When a vacancy on the Ga site near the interface of Al₂O₃ and As-terminated In₀.₅Ga₀.₅As (001) (depth 5.4 Å into In₀.₅Ga₀.₅As from interface 1 (top As-terminated In₀.₅Ga₀.₅As(001)/Al₂O₃ interface), bonded to 4 As) is calculated with DFT-HSE06 (remark: one site in one model; the defect moves or rebonds away from this site; not converged with the cell's size; this method missed its lab check), the defect effective U parameter centered on charge state +1 is 1.16 eV, the defect effective U parameter centered on charge state 0 is -0.48 eV and the defect effective U parameter centered on charge state -1 is 0.24 eV.
When Si on Hf's site near the interface of monoclinic HfO2(001) on amorphous SiO2 (1.3 Å into the monoclinic HfO2 from interface 1, at a site bonded to 7 O) is calculated with TASK (remark: one site in one model; involves a charge at which the stack's own anions bond to each other; the same calculation in HSE06 missed its lab check), the defect effective U parameter centered on charge state +1 is -0.14 eV.
When Cu on Si's site near the interface of pseudomorphic Si0.75Ge0.25 on Si(001) (depth 2.0 Å in Si (interface 1), site coordinated by 4 Si) is calculated with TASK (remark: one site in one model), the defect effective U parameter centered on charge state 0 is 0.24 eV, the defect effective U parameter centered on charge state -1 is 0.52 eV and the defect effective U parameter centered on charge state -2 is 0.37 eV.
When an O vacancy near the interface of orthorhombic Hf0.5Zr0.5O2(100) on amorphous Al2O3 (3.3 Å into the orthorhombic Hf0.5Zr0.5O2 from interface 1, at a site bonded to 1 Hf + 2 Zr) is calculated with DFT-r2SCAN (remark: one site in one model; the same calculation in HSE06 missed its lab check), the defect effective U parameter centered on charge state +1 is 0.52 eV, the defect effective U parameter centered on charge state 0 is 0.90 eV and the defect effective U parameter centered on charge state -1 is -0.01 eV.